HSE06-D3(BJ)//r2SCAN+rVV10 run on α-cristobalite SiO2(101), θ(F) = 4.9 nm⁻², ligand transfer F* + SiCl4 → Cl* + SiFCl3, which hands Cl to a top Si atom (originally bonded to 3 O and 1 F), in-plane supercell area: 1.63 nm2 (remark: r2SCAN+rVV10 missed its lab check on barriers) finished: E(TS) − E(adsorbed state) = 2.14 eV, transition-state energy relative to the separated reactants = 1.72 eV, barrier for the reverse step, starting from the adsorbed products = 2.18 eV, overall activation energy with desorption included, taken as the largest climb from any state to a later one = 2.14 eV
ωB97M-V//r2SCAN+rVV10 run on Si(001)-2x1:H, reaction H* + H* → H2(g) (recombinative desorption; both atoms leave one Si atom) with both atoms from the first of two neighbouring top atoms that aren't dimerised (SiH-H and GeH-H), 2.36 nm² simulation cell (remark: r2SCAN+rVV10 missed its lab check on barriers) finished: barrier height = 2.05 eV, ΔE‡_rev (adsorbed products) = 0.03 eV